DFT results

InGaZnO₄ in the amorphous phase, O atom (bonded to 2 In, 1 Ga and 1 Zn; 2.93 Å from the defect) at an O vacancy (charge 0; the missing O was bonded to 3 In and 1 Ga; nearest metals In at 1.5 Å, In at 2.1 Å, Ga at 2.5 Å, In at 2.8 Å and Ga at 3.5 Å) / LAK on r²SCAN geometries (remark: such values missed their lab check; a learned potential made the glass) / quadrupole coupling C_Q of ¹⁷O 4.18 MHz